{"compound": "C12H12FNO3", "space_group": "#2", "method": "DFT-HSE06", "computed E_gap [eV]": 3.21}
{"compound": "Ni5Ti4Mg", "space_group": "#123", "method": "DFT-r2SCAN", "C11 [GPa]": 177, "C12 [GPa]": 125, "C13 [GPa]": 116, "C33 [GPa]": 180, "C44 [GPa]": 50.6, "C66 [GPa]": 60.4}
{"compound": "LiAc2NpS6", "space_group": "P21/c", "method": "DFT-r2SCAN", "⟨q_Bader⟩(Li) [e]": 0.90, "⟨q_Bader⟩(Ac) [e]": 2.12, "⟨q_Bader⟩(Np) [e]": 2.01, "⟨q_Bader⟩(S) [e]": -1.19}
{"compound": "Al2Cu2PdNiTi2", "space_group": "#115", "method": "DFT-r2SCAN", "position of the reflectivity dip [nm]": 420, "minimum reflectance of the dip [%]": 40}
{"compound": "MoTlRbO4", "space_group": "#11", "method": "r2SCAN with spin–orbit coupling", "E_g (r2SCAN+SOC) [eV]": 3.42}
{"compound": "YLuO3", "space_group": "#5", "method": "DFT-r2SCAN", "C44 [GPa]": 78.6, "C55 [GPa]": 58.9, "C66 [GPa]": 78.6, "C15 [GPa]": 0.3, "C25 [GPa]": 0.0, "C35 [GPa]": 0.2}
{"compound": "Sr2Na3SbO6", "space_group": "#12", "method": "DFT-r2SCAN", "K/G": 1.81, "v_l [km s⁻¹]": 5.13, "transverse sound velocity [km s⁻¹]": 2.90, "average sound velocity [km s⁻¹]": 3.22, "θ_D [K]": 393, "κ_min [W/m-K]": 1.0}
{"compound": "C16H20O", "space_group": "#2", "method": "r2SCAN+rVV10", "atomic volume [Å³ per atom]": 8.0}
{"compound": "Rh3PaH", "space_group": "#221", "method": "DFT-r2SCAN", "first-neighbor distance r(Rh–H) [Å]": 2.04, "first-neighbor distance r(Pa–Rh) [Å]": 2.88}
{"compound": "ZnMgS2", "space_group": "#115", "method": "DFT-r2SCAN", "average Bader volume of Mg [Å^3]": 6.2, "average Bader volume of Zn [Å^3]": 13.5, "average Bader volume of S [Å^3]": 32.3}
{"compound": "In5AuLa", "space_group": "#123", "method": "DFT-r2SCAN", "first-neighbor distance r(Au–In) [Å]": 2.87, "shortest In–In bond length [Å]": 3.10, "first-neighbor distance r(La–In) [Å]": 3.32}
{"compound": "La2SrBaSe4", "space_group": "#10", "method": "r2SCAN+rVV10", "Re ε_r at 633 nm wavelength": 1.1, "ε″(633 nm)": 1.9}